Calculated properties

Na2LiAg2AuC6 (C2) by r²SCAN+D4 (remark: doubtful) -> electron effective mass m* 0.37 m_e
CsRbZnSe (F-43m) by WC -> electron effective mass m* 0.29 m_e